Computed values

With r2SCAN+U, we obtain for triclinic Fe₃Be₄Zn₅Si₆O₂₄ [P1, #1] (remark: the magnetic order is undecided) a total magnetic moment per atom of 0.29 μ_B/atom.
With DFT-r2SCAN, we obtain for perovskite YGaO3 [Pnma] a total magnetic moment per atom of 0.00 μ_B/atom.
Calculations on trigonal Fe₅F₁₈ [P3̄1m, #162] with r2SCAN+U yield a total magnetic moment per atom of 0.09 μ_B/atom.
With DFT-PBEsol, we obtain for rhombohedral BiLuCl₆ [R3, #146] a total magnetic moment per atom of 0.00 μ_B/atom.
Calculations on rhombohedral Ni₃ZnO₇ [R3̄, #148] with r2SCAN+U yield a total magnetic moment per atom of 0.00 μ_B/atom.
Calculations on β-niobium oxynitride with DFT-r2SCAN yield a total magnetic moment per atom of 0.00 μ_B/atom.
With DFT-r2SCAN, we obtain for trigonal Hf₆CN [P3̄1c, #163] a total magnetic moment per atom of 0.00 μ_B/atom.
With DFT-r2SCAN, we obtain for monoclinic MoHS [Pm, #6] a total magnetic moment per atom of 0.00 μ_B/atom.